r2SCAN+rVV10 predicts that RbBaCl3 [R3c] has a hole mass (in the ab plane) of 22 m_e and a hole mass (along c) of 16 m_e.
r2SCAN meta-GGA predicts that CsPuF3 [C2/m] has a hole mass (along b) of 2.3 m_e.
r2SCAN+rVV10 gives LiAg2CuBr4 [Pmn2_1] a hole mass (along b) of 3.6 m_e, a hole mass (along c) of 4.2 m_e and a hole mass (along a) of 6.0 m_e.
r2SCAN meta-GGA gives Cs2U3RuO12 [R-3m] a hole mass (in the ab plane) of 2.7 m_e and a hole mass (along c) of 33 m_e.
r2SCAN+rVV10 predicts that Cs2CuP [Cmcm] has a hole mass (along a) of 0.95 m_e, a hole mass (along c) of 1.1 m_e and a hole mass (along b) of 7.2 m_e.
r2SCAN+rVV10 gives FrCeAgS3 [Cmcm] a hole mass (along a) of 1.1 m_e, a hole mass (along c) of 1.8 m_e and a hole mass (along b) of 1.9 m_e.
r2SCAN+rVV10 gives ZrP2S8 [P-4n2] a hole mass (along c) of 0.64 m_e.
r2SCAN meta-GGA gives BaNb(PO4)2 [C2/m] a hole mass (along b) of 5.4 m_e.
r2SCAN meta-GGA gives PdGaF6 [P-1] a hole mass (at 16° from [1−11]) of 2.7 m_e, a hole mass (at 17° from b) of 7.3 m_e and a hole mass (at 5° from [10−1]) of 18 m_e.
r2SCAN meta-GGA predicts that LiCmOSe [P4/nmm] has a hole mass (in the ab plane) of 0.79 m_e and a hole mass (along c) of 2.0 m_e.
r2SCAN meta-GGA predicts that Cs3Ba4(CO3)3F5 [P6_3mc] has a hole mass (along c) of 39 m_e.
r2SCAN+rVV10 gives CsErTa6Cl18 [P-31c] a hole mass (in the ab plane) of 49 m_e and a hole mass (along c) of 0.92 m_e.
r2SCAN+rVV10 predicts that ordered SnSe0.5S0.5 [P2_1/m] has a hole mass (along b) of 0.21 m_e, a hole mass (at 12° from the normal to the bc plane) of 0.38 m_e and a hole mass (at 12° from c) of 2.1 m_e.
r2SCAN+U gives Sr2V3O9 [P2_1/c] a hole mass (at 6° from the normal to the bc plane) of 36 m_e.
r2SCAN+U predicts that SrMn(SeO4)2 [R-3] has a hole mass (in the ab plane) of 4.8 m_e and a hole mass (along c) of 24 m_e.
r2SCAN+rVV10 predicts that ScPSe2S2 [P-1] has a hole mass (at 5° from b) of 1.2 m_e, a hole mass (at 9° from a) of 1.8 m_e and a hole mass (at 9° from the normal to the ab plane) of 1.9 m_e.
r2SCAN+rVV10 predicts that ScHCl2 [P6_3/mmc] has a hole mass (in the ab plane) of 1.7 m_e and a hole mass (along c) of 0.89 m_e.
r2SCAN+U predicts that Li4CrRhO6 [P1] has a hole mass (at 3° from [1−10]) of 2.5 m_e, a hole mass (at 12° from c) of 13 m_e and a hole mass (at 17° from [11−1]) of 21 m_e.
r2SCAN meta-GGA predicts that CoGa2S4 (cobalt thiogallate) [I-42m] has a hole mass (in the ab plane) of 4.3 m_e and a hole mass (along c) of 2.8 m_e.
r2SCAN meta-GGA predicts that Al3CrS6 [R3] has a hole mass (in the ab plane) of 1.4 m_e and a hole mass (along c) of 1.4 m_e.
r2SCAN+rVV10 gives SbBO3 [P-1] a hole mass (at 11° from [11−1]) of 0.51 m_e, a hole mass (at 10° from the normal to the bc plane) of 1.2 m_e and a hole mass (at 15° from [101]) of 2.2 m_e.
r2SCAN meta-GGA predicts that ErMgInS4 [Imma] has a hole mass (along b) of 0.83 m_e, a hole mass (along c) of 1.1 m_e and a hole mass (along a) of 1.4 m_e.
r2SCAN+rVV10 gives Rb2SbBrCl6 [P-1] a hole mass (at 5° from [011]) of 0.88 m_e and a hole mass (at 5° from the normal to the bc plane) of 2.5 m_e.
r2SCAN+U gives CoFeF6 [P-1] a hole mass (along [1−1−1]) of 3.6 m_e, a hole mass (at 11° from a) of 16 m_e and a hole mass (at 12° from [01−1]) of 22 m_e.